first transition state for Ga-N bond cleavage by HF with H3O⁺ in the GaN cluster model GaF2(H2O)-NHGa(OH)2(H2O) in water, 3 further explicit waters, etchant at 1 mol/L, its parts already together, a path on which the metal first binds the new group; at this point: Ga-F forms and H transfer by ωB97M-V/SMD//B3LYP-D4 → Wiberg bond index (WBI) for the Ga-N bond to the departing group 0.56, charge of the central Ga in Knizia's intrinsic atomic orbital scheme 1.41 e, IAO partial charge of the leaving nitrogen atom -0.94 e, Wiberg bond index (WBI) for the incipient Ga–F bond 0.12